First-principles data

crystal	space group	functional	result
monoclinic In3Sc6P2N	C2/m	r2SCAN meta-GGA	volume 20 A^3/atom
orthorhombic BaSr3S4	Cmmm	DFT-LDA	directionally averaged hole effective mass (harmonic mean) 0.473 m_e